Simulation summary

DFT (PBEsol) gives Ag8Co in I4/mmm (remark: not the ground state) a density of states within about 0.2 eV of the Fermi level of 0.596 states/eV per atom, a spin polarisation near the Fermi level of -55.33 %, a shear modulus (Hill average) of 32.35 GPa, a Young's modulus (Hill average) of 89.19 GPa, an elastic constant C11 of 182.7 GPa and an elastic constant C12 of 76.17 GPa.
DFT (r2SCAN) predicts that intermetallic Ti4Fe2IrRh in P4/mmm (remark: doubtful: it includes the strain energy of another functional's geometry) has a formation energy of -0.6 eV/atom.
BEEF-vdW predicts that K3Tl3H4F2 in C2 (on the lattice of Cs3K3H4F2) (remark: doubtful) has a hole mass (harmonic mean over directions) of 0.687 m_e.
DFT (PBEsol) gives CoPt3GeSi3 in Pm (under biaxial strain of -2.4% in the (010) plane) a computed band gap of 0.0 eV.
r2SCAN+D3(BJ) gives zirconium(IV) telluride in P63mc a density of states within about 0.2 eV of the Fermi level of 0.255 states/eV per atom, a shear modulus (Hill average) of 15.76 GPa, a Young's modulus (Hill average) of 39.14 GPa, an elastic constant C11 of 71.16 GPa, an elastic constant C12 of 14.90 GPa and an elastic constant C13 of 9.34 GPa.
DFT (r2SCAN) gives C15 LuNi2 (at the lattice parameters of PuNi2) a density of states within about 0.2 eV of the Fermi level of 0.638 states/eV per atom, a shear modulus (Hill average) of 51.54 GPa, a Young's modulus (Hill average) of 135.4 GPa, an elastic constant C11 of 171.8 GPa, an elastic constant C12 of 96.00 GPa and an elastic constant C44 of 63.35 GPa.
DFT (r2SCAN) predicts that intermetallic MgIn2Ga in I-4m2 has a volume of 22 Å³/atom.
MACE-MPA-0 (machine-learned potential) gives intermetallic Sc3Au2Cu in P-3m1 a volume of 19 Å³/atom.
SevenNet-0 (machine-learned potential) predicts that TiAu4 in I4/m (-1.5% uniaxial strain along [110]) has an energy relative to the unstrained cell of 0.397 meV/atom and a uniaxial stress, positive in tension of -0.487 GPa.
TM predicts that ZrNi2Si2 (zirconium nickel silicide) in I4/mmm has a density of states within about 0.2 eV of the Fermi level of 0.591 states/eV per atom.
DFT (PBEsol) gives vacancy-ordered double perovskite cesium hexachloroplatinate(IV) a mean electron effective mass of 0.83 m_e.
DFT (PBEsol) gives Hg2Cd3S3Se2 in Imm2 a volume of 26 Å³/atom.